First-principles data

bixbyite In₂O₃ in Ia-3, cubic, Mn replacing In (MnIn), charge +1, spin 3/2, on the In site with 6 O at a mean 2.18 Å, about S6 symmetry, nucleus: Mn with 6 O at 1.96 Å, part of the defect and with the most spin
functional: PBEsol on HSE06 geometries
remark: transition-metal guests' couplings missed their lab check; the orbital term is left out, and may be large
isotropic ⁵⁵Mn hyperfine coupling a: -115 MHz
axial ⁵⁵Mn hyperfine coupling b (A∥ = a + 2b): 6.59 MHz

Si-I, Mn interstitial defect (Mnᵢ), charge +2, spin 5/2, about Td symmetry, nucleus: Mn with 10 Si at 2.48 to 2.77 Å, part of the defect and with the most spin
functional: DD-PBE0 on HSE06 geometries
remark: transition-metal guests' couplings missed their lab check; the orbital term is left out, and may be large
isotropic ⁵⁵Mn hyperfine coupling a: -78.5 MHz
axial ⁵⁵Mn hyperfine coupling b (A∥ = a + 2b): 0.00 MHz